Simulation summary

We ran r²SCAN+D3(BJ) on a 2D form of rhombohedral Bi2Se3 [R-3m, #166] (2-layer slab) and found that its cleaving energy is 0.32 J m-2.
When a 2D form of ordered FeS0.5Se0.5 [P21/m, #11] (2-layer slab) is calculated with rVV10 (remark: doubtful), the cleaving energy is 0.48 J m-2.
We ran DFT (LDA) on a 2D form of TiAsI [P3m1, #156] (1-layer-thick film) and found that its cleaving energy is 0.32 J m-2.
We ran MACE-MPA-0+D3(BJ) (machine-learned potential) on a sheet of 1T-HfS2 [P-3m1] (4 layers) and found that its cleaving energy is 0.37 J m-2.